{"compound": "AuCuIn2", "space_group": "P-3m1", "method": "PET-OMat-S (machine-learned potential)", "energy of formation [eV/atom]": -0.1}
{"compound": "ordered ZrS0.5Se1.5", "system": "two-dimensional (2D) nanosheet", "method": "DFT-LDA", "calculated smallest direct gap [eV]": 0.317}